Calculated properties

Calculations on RbLiSe in F-43m with DFT (r2SCAN) (remark: without LO-TO splitting) yield a highest-frequency Γ mode without LO–TO splitting of 149 cm^-1.
Calculations on MnFeNi6 in P4/mmm with DFT (PBE) yield a unit-cell parameter a of 3.559 Å, a unit-cell edge length c of 7.108 Å, a density of 8.538 g cm⁻³ and an avg. NN distance rNN of 2.499 Å.
Calculations on cubic Ga3Lu in Pm-3m, #221 with DFT (PBE) yield a compression modulus of 70 GPa.
Calculations on orthorhombic Ba3B2As4 in P212121, #19 (under an applied pressure of 8 GPa) with DFT (PBEsol) yield a mean atomic volume of 24.0 Å³/atom.